DFT results

1. Ge<sub>4</sub>PdPt (space group R-3m, no. 166), Ag-on-Pt substitution, 1 out of 4: r2SCAN substitutional energy 2.1 eV
2. CoIr (space group I4<sub>1</sub>/amd, no. 141): PBEsol (remark: without LO-TO splitting) ω<sub>max</sub>(Γ) 245 1/cm
3. (100) Li<sub>2</sub>Se<sub>4</sub>SnSr surface (space group I-42m, no. 121), slab thickness = 10.5 Å: PBEsol ionization potential (IP) 6.2 eV
4. (010) Al<sub>2</sub>In<sub>3</sub>N<sub>2</sub>P<sub>3</sub> surface (space group Imm2, no. 44), slab thickness = 3.8 Å: HSE06 surface energy per unit area 0.7 J/m2
5. BaO<sub>9</sub>Sr<sub>2</sub>Ti<sub>3</sub> (space group P-3m1, no. 164), neutral Ti vacancy defect (site 1 of 2), 30 atoms per supercell: r2SCAN net spin magnetic moment per cell 4 Bohr magnetons, max. atomic spin moment m<sub>s</sub> 0.568 Bohr magnetons
6. Pb<sub>6</sub>SSe<sub>3</sub>Te<sub>2</sub> (space group C2/m, no. 12): r²SCAN+SOC (remark: doubtful: it includes the strain energy of another functional's geometry) formation energy from the elements -0.5 eV/atom
7. Mg3Y2Cu2 (space group Cmmm): rMS-RPBEl mean density of states in a window of roughly ±0.4 eV centred on E<sub>F</sub> 0.690 states/eV per atom
8. Cs<sub>2</sub>K<sub>2</sub>P<sub>3</sub>SbZn<sub>4</sub> (space group Cm, no. 8): PBEsol cell volume per atom 27 Å³/atom